Simulation summary

PET-OMat-S (machine-learned potential) gives a neutral Li interstitial in zinc-blende ScN (F-43m) (32-atom cell, N-rich) an energy of formation of -0.58 eV.

revPBE gives a neutral sulfur vacancy (VS) (next to 5 Pb and 1 Sn) in Pb3S4Sn (P4/mmm, No. 123) (32-atom cell, chemical potentials of the pure elements) (remark: doubtful: it includes the strain energy of another functional's geometry) an energy of formation of 1.80 eV.

PBEsol predicts that a neutral niobium vacancy (VNb) in Co4NbTi (F-43m, No. 216) (24-atom cell, chemical potentials of the pure elements) has an energy of formation of 2.69 eV.

SevenNet-0 (machine-learned potential) gives a neutral sulfur vacancy (VS) in rock salt MgS (Fm-3m, No. 225) (supercell of 32 atoms, under magnesium-rich conditions) an energy of formation of 0.84 eV.